DFT results

Crystal, Space group, Functional, 5p-projected electron count per Cs site in the occupied bands, Band center ε_5p − E_VBM of occupied Cs states [eV], 3d-projected electron count per Cr site in the occupied bands, Band center ε_3d − E_VBM of occupied Cr states [eV], 2p-projected electron count per O site in the occupied bands, Band center ε_2p − E_VBM of occupied O states [eV]
Cs₂Cr₂O₇, P1̄, r²SCAN, 5.9, -5.61, 3.9, -3.39, 4.7, -1.93